Computed values

tetragonal Pd3Hf5 in P4/mmm was studied in r2SCAN-L, where its E_form equals -0.49 eV/atom.
Within r2SCAN+SOC, tetragonal PdPt4MgSb in P4/mmm is found to have an E_form of -0.49 eV/atom.